Calculated properties

Q: What does DFT-PBEsol give for CdZnTeSe (space group #160) (+3.6% [1-100]/[0001] shear strain)?
A: The calculated band gap is 0.63 eV.

Task: estimate the HSE06@PBE result for ZnSO4 (space group Pnma) (+0.8% uniaxial strain along [010]).
Answer: calculated band gap 6.14 eV

Task: estimate the DFT (LDA) result for nickel chlorostannate (space group #146) (remark: doubtful: it includes the strain energy of another functional's geometry).
Answer: heat of formation -0.99 eV per atom

Task: estimate the DFT-PBE result for B2 BePd (space group #221).
Answer: N(E) within ~0.2 eV of E_F 0.415 states/eV per atom, average electron speed at the Fermi level 5.654 10⁵ m/s, orientationally averaged unscreened plasma frequency 7.051 eV and product of resistivity and electron mean free path, averaged over directions 7.867 10⁻¹⁶ Ω m²

Q: What does DFT-r2SCAN give for Cd2SSe (space group #156) (external pressure of 1.5 GPa)?
A: The mean atomic volume is 26.5 Å³/atom.

Task: estimate the MACE-MPA-0 (machine-learned potential) result for Ge2CO6 (space group C222).
Answer: lowest ω_opt(Γ) (< 0 if imaginary) -168.1 1/cm

Task: estimate the PBE+D4 result for Cs2LiGaH4F2 (space group #12) (+1% [001] uniaxial strain).
Answer: CBM effective mass 0.60 m₀

Task: estimate the DFT-PBE result for MnP-type FeAs (space group Pnma) (+1.2% shear strain between [001] and [100]).
Answer: magnetization M 0.00 Bohr magnetons per atom